At the rev-vdW-DF2 level, COOH(ads) on Ir(100) shows a shortest O-Ir distance (adsorbate O, surface Ir) of 2.13 Å, a shortest C-Ir distance (adsorbate C, surface Ir) of 1.99 Å, a length of the longest O-C bond within the adsorbed species of 1.33 Å and an O–H bond length in the adsorbate of 0.98 Å.